We ran DFT-r2SCAN on vanadium on the Zr site in C15 ZrMo$_2$ (Fd-3m) (1 in 8) and found that its density of states N(E) averaged over approximately E$_F$ ± 0.4 eV is 0.603 states/eV per atom.